Simulation summary

Crystal; Case; Method; Remark; Magnitude of the vacuum-level offset between the two faces [eV]
a free-standing (100) film of 8 cation layers cut from tetragonal (P42/nmc) HfO2; indexed on a 3.6 × 3.6 × 5.2 Å cell, with 3 H2O taken up on each face per 37 Å² cell; r2SCAN+rVV10; "not checked against measurements; it may have no barrier to the lower form; some molecules are loosely bound and turn easily; sensitive to the arrangement of H; only metastable"; 0.01